Within DFT-r2SCAN, LiIrAl$_{2}$ in Fm$\bar{3}$m is found to have a formation energy of -0.78 eV/atom.

Within DFT-r2SCAN, La$_{2}$O$_{3}$ in R$\bar{3}$ is found to have a magnetic moment of 0.00 μB/atom.

ordered PbTe$_{0.2}$S$_{0.8}$ in R$\bar{3}$m was studied in r2SCAN+rVV10, where its formation energy equals -0.62 eV/atom.

Within DFT-r2SCAN, CoRu$_{5}$Al$_{6}$ in Cmmm is found to have a volume of 13.0 Å³/atom.

LaAsO$_{3}$ in P2$_{1}$/m was studied in r2SCAN+rVV10, where its volume equals 14.0 Å³/atom.

Hf$_{4}$BN$_{3}$ in Pm$\bar{3}$m was studied in DFT-r2SCAN, where its volume equals 12.1 Å³/atom.

Within r2SCAN+D4, VS3 in P21/m is found to have a largest atomic moment of 1.07 μB, a magnetisation of 0.00 T and a lead of parallel spins over the best other order of -35 meV per magnetic atom.

Within DFT-r2SCAN, NbNi2B2 in Pmmn (remark: the magnetic order is undecided) is found to have a magnetic moment of 0.00 μB/atom.

Within revTPSS, Ni$_{5}$Ge$_{3}$ in C2/c is found to have a formation energy of -0.38 eV/atom.

Within r2SCAN+rVV10, K$_{8}$Pb$_{3}$MgCl$_{16}$ in C2/m is found to have a magnetic moment of 0.00 μB/atom.

Co$_{8}$Ni$_{23}$Ru in P4/mmm was studied in DFT-r2SCAN, where its formation energy equals 0.03 eV/atom.

Within DFT-r2SCAN, Pt$_{2}$Ga$_{3}$ in P$\bar{3}$m1 is found to have a density of 12.17 g/cm³, an energy above competing phases of 20 meV/atom, a cohesive energy of 4.62 eV/atom and a states at Fermi level of 0.25 per eV per atom.